First-principles data

Within DFT-HSE06, H_i in low-density a-InGaZnO4 (ρ = 5.53 g/cm³) (remark: a learned potential made the glass; not checked against measurements; the RPA puts such levels lower in energy; some of its traps are shallow in r2SCAN, and may ionise in a larger cell) is found to have a standard deviation over sites of the transition level (+1/-1, after any downhill hop at each charge) of 0.19 eV.